Computed values

Compound; Symmetry; System; Theory; Remark; Result
CaBi₂S₄; R3̄m; -; HSE06; -; total magnetic moment per atom 0.00 Bohr magnetons per atom
Gd₂B₄O₉; P1̄; -; an estimate of Ce³⁺'s light (r2SCAN+U ΔSCF and a learned potential's force constants, scaled to measurement); -; estimated Ce³⁺ 5d→4f emission energy 3.67 eV
Ca₆Cd₂As₂S₅; R3̄m; -; r2SCAN+rVV10; -; "mass density 3.68 g/cm^3; E_compound − E_competing phases 35 meV atom⁻¹; cohesive energy (E_coh) 4.37 eV atom⁻¹"
Sc₅Zr₁₀HgB₂₈Bi; P3m1; -; r2SCAN; -; E_f -0.96 eV atom⁻¹
ZnSi₂N₂; Pbca; -; r2SCANh; -; average volume per atom 15.5 Å^3/atom
Ni₁₁Ir₂₄In; Pmmm; -; r2SCAN; -; E_f 0.02 eV atom⁻¹
CdGa₄Sb₄Se; R3m; La substituting for Cd (La_Cd); a hydrogen-like model (on r2SCAN+rVV10's band mass); a hydrogen-like estimate; "min(E_T − E_V, E_C − E_T) for the deepest defect level in HSE06 0.01 eV; HSE06 lanthanum donor ionization energy 0.01 eV"
K₂La₅In₂Te₆; P3̄m1; -; PBEsol; -; "mass density 5.68 g/cm^3; E_compound − E_competing phases -2 meV atom⁻¹; DOS at the Fermi level 0.16 per eV per atom"
Cs₈Mo₃O₁₂(AsO₄); P2₁; -; r2SCAN+U; -; "mass density 4.32 g/cm^3; E_compound − E_competing phases 27 meV atom⁻¹"
Li₂Hf₄Te₉; P321; -; r2SCAN+rVV10; -; average volume per atom 29.0 Å^3/atom
Hf₃GeB₄(112̄0) surface; P6̄m2; -; PBEsol; -; electron work function 3.75 eV
BaCo₂P₄(321) surface; I4/mmm; -; r2SCAN; -; surface energy 0.80 J/m^2
CsCuZrS₃; Cmcm; -; r2SCAN; -; B_0 44 GPa
AlTa₂N₃; P6₃/mmc; neutral vacant N site (Va_N), N-rich; r2SCAN; -; defect formation energy 4.83 eV
MgV₆Cu₇(001) surface; C2/m; -; r2SCAN; -; surface energy 1.39 J/m^2
ScAlN₂; Pna2₁; -; HSE06; -; calculated minimum direct band gap 4.26 eV
CuGaSiTe₄(100) surface; I4̄; slab: large; the study of adsorption in HSE06 (starting from r2SCAN+rVV10's structures); -; adsorption energy E_ads of CO calculated with the HSE06 hybrid functional -0.57 eV
orthorhombic perovskite zinc metagermanate; -; -; HSE06; or more; min[E_CB2(k) − E_CB1(k)] for k near the CBM (HSE06) 3 eV
Rb₂KRh₂I₉(101̄0) surface; P3̄m1; against: TiO2; r2SCAN+rVV10; "about 0.5 eV more on a face of like energy; the crystal distorts in a learned potential"; "semilocal ionisation potential IP = E_vac − E_V 5.38 eV; semilocal EA 4.38 eV"
boron phosphide; P6₃mc; H interstitial defect (Hᵢ); r2SCAN, against HSE06's band edges; -; "donor energy level below the bottom of the conduction band 1.20 eV; deepest defect energy level (above the VBM or below the CBM, whichever is closer) 0.97 eV; acceptor CTL w.r.t. VBM 0.97 eV; formation energy of H_i⁺ at the VBM 2.63 eV"
Y2NiSb2; P-4m2; -; r2SCAN; -; "G 47 GPa; Young's modulus of elasticity 118 GPa"
Na₉W₃SbS₁₆; P4̄; -; r2SCAN; -; E_f -0.97 eV atom⁻¹
Y₈MgCd₃Se₁₆(210) surface; P4̄m2; -; r2SCAN+rVV10; -; surface energy 0.75 J/m^2
ErCuZn2O4; P-3m1; -; HSE06; 4f levels left out; calculated band gap 2.87 eV